Simulation summary

KNiMoO₄F (C2/c)
functional: HSE06 hybrid DFT
HSE06 mean altermagnetic band splitting: 0.032 eV

Ti₂W₁₃Fe (R-3m)
functional: r2SCAN meta-GGA
max. atomic moment: 2.44 Bohr magnetons
saturation magnetisation μ_0M_s: 0.08 T
unsigned degree of spin polarisation at E_F: 40 %
energy change from FM to the most stable non-FM ordering: 6 meV per magnetic atom